Simulation summary

Crystal  Space group  System  Theory  Remark  Result
Mg3Hg5S8  R3m  -  SCAN+rVV10  -  computed lowest direct bandgap 0.508 eV
Mn7 Pt1  P-6m2  -  DFT (PBEsol)  -  C33 589.1 GPa; C44 159.8 GPa; Poisson's ratio from the Hill-averaged bulk and shear moduli 0.273; aggregate compressional wave velocity VP 6.943 km/s; transverse elastic wave velocity in the polycrystal 3.882 km/s; θD from the mean sound velocity 580.0 K
Co7 Fe1  P4/mmm  -  r2SCAN meta-GGA  -  V/N 11 Å3/atom
Se1 Te3 W2  Pm  +2.25% biaxial strain in the (001) plane  r2SCAN+D3(BJ)  -  V/N 26 Å3/atom
Ca2 Mg1 S3  P-3m1  -  BLYP  -  θD from the mean sound velocity 444.4 K
Bi2 O1 Yb4  I4/mmm  -  r2SCAN+D4  doubtful: it includes the strain energy of another functional's geometry  ΔHf -1.9 eV per atom
C20H12N4S4  C2/c  at 2 GPa  r2SCAN meta-GGA  -  computed lowest direct bandgap 1.307 eV
Ni7 Pt2  P-62m  -  PBEsol+DMFT  -  computed Eg 0.0 eV
Hf1 O10 Sn1 Zr3  R3m  -  DFT (PBEsol)  -  V/N 11 Å3/atom
Al1 Cu1 Pt1  Imma  -  r2SCAN meta-GGA  -  V/N 13 Å3/atom
Ba2 H1 P1  P4/nmm  on the lattice of Ba2AsH  r2SCANh  -  computed lowest direct bandgap 1.530 eV
Al4 Co1 Cu2  C2/m  +1% biaxial strain in the (001) plane  HISS  -  density of states within about 0.2 eV of the Fermi energy 0.296 states/eV per atom; energy relative to the unstrained structure 1.036 meV per atom; ⟨σ∥⟩ (tension positive) 1.282 GPa
S2 Se2 Sr5 Te1  Immm  -  DFT-LDA  -  directionally averaged hole effective mass (harmonic mean) 0.418 m₀
Ti5Co2  C2/c  at 10 GPa  DFT-LDA  doubtful: the cell's symmetry or starting geometry may have kept it from a lower structure  density of states within about 0.4 eV of the Fermi energy 1.071 states/eV per atom
PZT 50/50  Pmm2  +1.5% biaxial strain in the (001) plane  DFT-LDA  -  computed lowest direct bandgap 2.258 eV
Fe2 Ni3 Pt1  P4/mmm  -1.6% biaxial strain in the (001) plane  DFT (PBEsol)  -  perpendicular strain ε⊥ along the (001) normal 1.846 %